DFT results

Crystal  Space group  Method  Remark  B/G  Longitudinal wave speed cL [km s⁻¹]  Shear wave velocity [km s⁻¹]  Debye sound velocity vD [km s⁻¹]  T_Debye [K]  Lower limit of lattice thermal conductivity [W m-1 K-1]
Nd2Te3  Pnma, orthorhombic  r2SCAN+rVV10  -  1.91  3.69  2.05  2.28  213  0.43
Hf3Pd12Al  P4/mmm, tetragonal  DFT-r2SCAN  metallic, and in good metals electrons carry most of the heat  2.16  5.00  2.68  2.99  357  0.93
MnSnS3  Pnma, orthorhombic  r2SCAN+rVV10  metallic, and in good metals electrons carry most of the heat  1.63  3.87  2.25  2.50  273  0.63
ordered Mg0.2Zn0.8Rh  P4/mmm, tetragonal  DFT-r2SCAN  metallic, and in good metals electrons carry most of the heat  2.22  5.38  2.85  3.19  398  1.1
AgFe(SO4)2  C2/m, monoclinic  r2SCAN+U  -  1.94  4.59  2.54  2.83  361  0.99
Ba3Mn3N5  P-1, triclinic  DFT-r2SCAN  -  2.13  4.62  2.48  2.77  320  0.80
CaPtSn2  Cmcm, orthorhombic  DFT-r2SCAN  metallic, and in good metals electrons carry most of the heat  2.56  3.60  1.83  2.05  214  0.50
Ir6CuGa5  Cmmm, orthorhombic  DFT-r2SCAN  metallic, and in good metals electrons carry most of the heat  2.56  4.89  2.48  2.78  347  0.96
Ti2Sn(PO4)3  R-3c, rhombohedral  r2SCAN+U  -  2.26  7.84  4.14  4.63  581  1.6
Zn2In2S5  R3m, rhombohedral  r2SCAN+rVV10  -  2.60  4.64  2.34  2.62  280  0.66
AgScP2O7  C2, monoclinic  DFT-r2SCAN  -  2.74  6.96  3.45  3.87  502  1.5
Hf2FeAl3  R-3m, rhombohedral  DFT-r2SCAN  metallic, and in good metals electrons carry most of the heat  1.33  5.64  3.46  3.82  447  1.1
Ca3Ta2O8  Cmce, orthorhombic  DFT-r2SCAN  -  2.12  5.24  2.82  3.15  379  0.99
ScHfZr2N  P4/mmm, tetragonal  DFT-r2SCAN  metallic, and in good metals electrons carry most of the heat  1.86  5.50  3.08  3.42  383  0.92
Ag2HgSiTeS3  Cm, monoclinic  r2SCAN+rVV10  -  3.26  3.49  1.63  1.83  190  0.45
Y5Sc4Ga4  I4/m, tetragonal  DFT-r2SCAN  metallic, and in good metals electrons carry most of the heat  2.60  4.35  2.20  2.46  252  0.58